Ti3Co4 [I4/mmm] by SevenNet-l3i5 (machine-learned potential) (remark: doubtful: it relaxed to a cell whose proportions differ from the given one's by over 8%) → formation energy from the elements -0.28 eV/atom
CoPt7Si2 [I4/mmm] by PBEsol → formation energy from the elements -0.45 eV/atom
Cs6OSe2 [P-3m1] by r2SCAN → formation energy from the elements -1.23 eV/atom
La2FeHgO6 [R-3] by r2SCAN → formation energy from the elements -2.37 eV/atom
GaAlN2 [P3m1], P3m1-type order, 25% pairs of dissimilar atoms by PET-OMAD-S (machine-learned potential) → formation energy from the elements -1.05 eV/atom
CdSnSi2O7 [C2] by r2SCAN → formation energy from the elements -2.44 eV/atom
CaSn2Se3 [Immm] by PBEsol → formation energy from the elements -0.95 eV/atom
Hf3V2C4N [R3m] by rMS-RPBEl (remark: doubtful: it includes the strain energy of another functional's geometry) → formation energy from the elements -0.83 eV/atom
Sn3Ge5 [R3m] by MACE-MPA-0 (machine-learned potential) → formation energy from the elements 0.07 eV/atom
NaUN4 [R-3m] by r2SCAN → formation energy from the elements 0.46 eV/atom
SnBi4S7 [Cm] by LDA (remark: doubtful: it includes the strain energy of another functional's geometry) → formation energy from the elements -0.51 eV/atom
Fe5Co4Pt [P4/mmm] by PBEsol → formation energy from the elements -0.04 eV/atom
TiMoSe2Te2 [C2/m] by rev-vdW-DF2 → formation energy from the elements -0.58 eV/atom
SrAuAs [P-6m2] by HSE06 → formation energy from the elements -0.98 eV/atom
MnFeSi2 [P21] by r2SCAN → formation energy from the elements -0.30 eV/atom
In4GaAs4Sb [R3m] by PET-OMAD-S (machine-learned potential) → formation energy from the elements -0.18 eV/atom
PtAs [P63/mmc] by PBEsol → formation energy from the elements -0.26 eV/atom
Ti2NbWC3 [Cm] by RPA@r²SCAN (remark: doubtful: it includes the strain energy of another functional's geometry) → formation energy from the elements -0.66 eV/atom
FeRhPdGa [F-43m] by PBEsol → formation energy from the elements -0.34 eV/atom
CaCuO2 [Pmmn] by revTPSS (remark: doubtful: it includes the strain energy of another functional's geometry) → formation energy from the elements -1.65 eV/atom
TiW2Ga3 [Cmmm] by MACE-MPA-0 (machine-learned potential) → formation energy from the elements 0.01 eV/atom
Cu8Ru [I4/mmm] by WC → formation energy from the elements 0.14 eV/atom
Sr4WSnO8 [P4/mmm] by SCAN → formation energy from the elements -2.69 eV/atom
Cs2KPb2Cl8 [P-1] by AM05 (remark: doubtful: it includes the strain energy of another functional's geometry) → formation energy from the elements -1.55 eV/atom